DFT results

strained cells' levels (r2SCAN, without spin-orbit coupling) gives tetragonal Bi₂OS₂ in P4/nmm, tetragonal an electron deformation potential of 5.2 eV.

strained cells' levels (r2SCAN, without spin-orbit coupling) gives LiCuIn2Te4 in I-4 an electron deformation potential of 4.3 eV.

strained cells' levels (r2SCAN, without spin-orbit coupling) predicts that rhombohedral ordered In₁.₅Ga₀.₅O₃ in R3, rhombohedral (temperature: 900, bands: hse06, carriers: electrons, doping: 19) has an electron deformation potential of 6.7 eV.

strained cells' levels (r2SCAN, without spin-orbit coupling) gives Mg5CdO6 in P-3m1 (temperature: 900, bands: hse06, carriers: electrons, doping: 19) an electron deformation potential of 3.3 eV.

strained cells' levels (r2SCAN, without spin-orbit coupling) gives monoclinic Ca₂BiScO₆ in P2₁/c, monoclinic an electron deformation potential of 3.9 eV.

strained cells' levels (r2SCAN, without spin-orbit coupling) predicts that tetragonal ordered InSb₀.₅P₀.₅ in I-42d, tetragonal has an electron deformation potential of 6.8 eV.

strained cells' levels (r2SCAN, without spin-orbit coupling) predicts that orthorhombic BaSrMgP₂ in Cmc2₁, orthorhombic (temperature: 900, bands: hse06, carriers: electrons, doping: 19) has an electron deformation potential of 3.3 eV.

strained cells' levels (r2SCAN, without spin-orbit coupling) predicts that ZnInAsTe in R3m has an electron deformation potential of 6.1 eV.

strained cells' levels (r2SCAN, without spin-orbit coupling) predicts that orthorhombic LiGaTeS in I2₁2₁2₁, orthorhombic has an electron deformation potential of 1.9 eV.

strained cells' levels (r2SCAN, without spin-orbit coupling) gives Zn2SiO4-III in Pnma an electron deformation potential of 3.8 eV.

strained cells' levels (r2SCAN, without spin-orbit coupling) predicts that wurtzite-derived Zn₂PN₃ has an electron deformation potential of 7.7 eV.

strained cells' levels (r2SCAN, without spin-orbit coupling) predicts that monoclinic NaGaW₂O₈ in P2/c, monoclinic has an electron deformation potential of 1.0 eV.

strained cells' levels (r2SCAN, without spin-orbit coupling) predicts that In3AsSe6 in P-1 has an electron deformation potential of 1.1 eV.

strained cells' levels (r2SCAN, without spin-orbit coupling) gives tetragonal BaAu₂S₂ in I4₁/amd, tetragonal an electron deformation potential of 1.8 eV.

strained cells' levels (r2SCAN, without spin-orbit coupling) gives orthorhombic AuSbS in Pca2₁, orthorhombic an electron deformation potential of 1.6 eV.

strained cells' levels (r2SCAN, without spin-orbit coupling) predicts that monoclinic Na₂MgSiO₄ in Pc, monoclinic has an electron deformation potential of 3.1 eV.

strained cells' levels (r2SCAN, without spin-orbit coupling) gives Sc2Se2S in C2/m an electron deformation potential of 2.8 eV.

strained cells' levels (r2SCAN, without spin-orbit coupling) predicts that orthorhombic BaLaCuS₃ in Pnma, orthorhombic has an electron deformation potential of 2.3 eV.

strained cells' levels (r2SCAN, without spin-orbit coupling) gives trigonal ordered Mg₀.₂Zn₀.₈Se in P3m1, trigonal an electron deformation potential of 5.5 eV.

strained cells' levels (r2SCAN, without spin-orbit coupling) predicts that orthorhombic BaGe₂ has an electron deformation potential of 2.2 eV.

strained cells' levels (r2SCAN, without spin-orbit coupling) gives PbSnO3 in R-3 an electron deformation potential of 2.1 eV.

strained cells' levels (r2SCAN, without spin-orbit coupling) predicts that tetragonal ordered Mg₀.₂₅Hg₀.₂₅Cd₀.₅S in I-42m, tetragonal has an electron deformation potential of 3.6 eV.

strained cells' levels (r2SCAN, without spin-orbit coupling) predicts that Tl2HgSnSe4 in I-42m has an electron deformation potential of 1.1 eV.

strained cells' levels (r2SCAN, without spin-orbit coupling) gives AgZnInTe3 in C222 (temperature: 900, bands: hse06, carriers: electrons, doping: 19) an electron deformation potential of 5.2 eV.